Calculated properties

- Mg2O8P2Sr (10-11) (space group P-3), slab thickness = 7.8 Å: SevenNet-0 (machine-learned potential) γ_surf 0.46 J m-2
- FeLaSi2 (100) (space group Cmcm), slab thickness = 4.1 Å: DFT-HSE06 computed electronic band gap 0.00 eV
- Cu11Sb3 (space group Pm), neutral Sb vacancy (site 1 of 3), 28-atom cell, Cu-rich: r2SCAN+SOC (remark: doubtful: it includes the strain energy of another functional's geometry) formation energy 1.59 eV
- Cd3S2Se3TeZn3 (space group Pm): DFT-PBEsol ΔHf -0.58 eV/atom
- Mg2Cd2Hg4TeSe7 (space group I4mm): PET-OMat-S (machine-learned potential) incompressibility 50 GPa
- Fe2Pd5 (001) (space group C2/c), slab thickness = 3.5 Å: DFT-r2SCAN work function Φ 4.35 eV
- B6Sc2Ti (space group P-31m), Hf_Sc defect, 1/12 substitution: DFT (LDA) density of states within about 0.4 eV of the Fermi energy 0.263 states/eV per atom
- GeMnTa (space group P-62m): DFT-HSE06 (remark: doubtful: it includes the strain energy of another functional's geometry) ΔHf -0.15 eV/atom
- InGa3P2As2 (space group P-4m2), neutral H interstitial, 32-atom cell, from the pure elements: DFT-PBEsol formation energy 1.52 eV
- CuLaS2 (11-20) (space group P3m1), slab thickness = 8.1 Å: HSE12 CBM depth below vacuum 1.94 eV
- CaIrNiP2 (space group I-4m2), As_P defect, 1/10 substitution: DFT-r2SCAN ΔE_sub 0.52 eV
- Ga2In5P7 (space group P1), Pb_In defect (site 3 of 5), 1/10 substitution: DFT-PBEsol ΔE_sub 1.49 eV
- SiO2 (silicon(IV) oxide) (space group P212121), Li_Si defect (site 1 of 2), 1/8 substitution: DFT-r2SCAN ΔE_sub 11.02 eV
- O6Ru2Zn (space group P42/mnm): MACE-MPA-0 (machine-learned potential) ΔHf -1.16 eV/atom
- HfSe4Si (space group I41/a): DFT-HSE06 computed electronic band gap 0.52 eV
- Cd3HgS3Se (space group Cm): DFT-PBEsol hole effective mass (harmonic mean over directions) 0.162 m₀, VRH shear modulus G 16.21 GPa, VRH Young's modulus 44.49 GPa, Voigt-Reuss-Hill Poisson ratio ν_VRH 0.372, longitudinal acoustic velocity (polycrystalline average) 3.721 km/s